Computed values

Calculations on ErMnSi in Pnma, #62 with DFT (r2SCAN) (remark: 4f moments left out) yield a maximum local magnetic moment of 3.56 μ_B, a μ_0M_s of 0.00 T, an abs(P(EF)) of 0.00 % and a min(E_non-FM) − EFM of -129 meV per magnetic atom. With diffusion Monte Carlo on cohesion (with LDA's fixed nodes), we obtain for AlAsO4 in I-4 a DMC cohesive energy of 5.19 eV/atom. With DFT (r2SCAN), we obtain for the (201) surface plane of B20-type MnGe a surface formation energy of 1.04 J/m^2. Calculations on Ba2Ru3O10 in C2/m, #12 with DFT (r2SCAN) yield a bulk modulus B of 116 GPa. With DFT (r2SCAN), we obtain for Ag2MgSnS4 in P-4, #81 a calculated bandgap of 2.60 eV. With DFT (r2SCAN), we obtain for RbKSiO3 in Ama2, #40 a density ρ of 3.19 g/cm³, an energy above the lowest-energy combination of other phases of 24 meV atom⁻¹ and a cohesive energy Ec of 4.96 eV/atom. Calculations on the (210) surface plane of beta-K2SO4-type Cs2SeO4 with DFT (r2SCAN) yield a surface formation energy of 0.25 J/m^2. With DFT (r2SCAN), we obtain for the (110) surface of MgAl2Te4 in I-4 a surface formation energy of 0.46 J/m^2. Calculations on V3GaC2 in P63/mmc with DFT (r2SCAN) yield a shear modulus of elasticity of 151 GPa and an elastic modulus of 368 GPa. With hybrid DFT (HSE06), we obtain for Li3V5O8 in R-3m, #166 a ΔHf of -2.56 eV/atom. With DFT (r2SCAN), we obtain for the (100) surface of Mg6Ni in P-1 (no spin) a surface formation energy of 0.78 J/m^2. Calculations on BaBe2N2 in I4/mcm, #140 with r2SCAN+rVV10 yield a total magnetic moment per atom of 0.00 Bohr magnetons per atom.